Simulation summary

adsorbed CHCHCC(C)O on Ir(211)
functional: rev-vdW-DF2
closest C(ads)–Ir(surf) contact: 1.99 Å
longest C-C bond length in the adsorbate: 1.52 Å
length of the C–O bond in the adsorbed state: 1.22 Å
length of the C–H bond in the adsorbed state: 1.10 Å